r²SCAN+rVV10 run on Ir(111) with one fcc-bound O atom per four top-layer Ir atoms (2×2 periodicity), surface O atom (bonded to 3 Ir, and to Al of the adsorbate; 0.1 Å above the adsorbate-free surface's top heavy atom) beside intact adsorbed AlMe2(OiPr), coverage 0.98 × 10¹⁴ cm⁻² (remark: at best metastable, as a reacted form is lower) finished: minimum bond distance r_min(O–Ir) = 2.09 Å, largest bonded O–Ir distance = 2.15 Å, bond length between surface O and adsorbate Al = 1.86 Å